## Co₂Cu (space group P3̄m1), nickel at the cobalt position (NiCo), substituted fraction x = 1/18
MACE-MPA-0 (machine-learned potential) results
substitution energy E_sub: -0.07 eV

## In₂AlAs₂Sb (space group P3m1), silicon at the antimony position (SiSb), 1 in every 4, with -1.6% equibiaxial strain parallel to (0001) in the ordered crystal's frame
MACE-MPA-0 (machine-learned potential) results
substitution energy E_sub: 0.49 eV

## epsilon-InSe (space group P6̄m2), lead at the indium position (PbIn) (site 2 of 2), substituted fraction x = 1/16
vdW-DF-C09 results
remark: doubtful: it includes the strain energy of another functional's geometry
substitution energy E_sub: 1.17 eV

## InGa2As2Sb (space group P3m1), Te substituting for Sb, 1 in 4
DFT (PBE) results
remark: doubtful: it includes the strain energy of another functional's geometry
substitution energy E_sub: 0.05 eV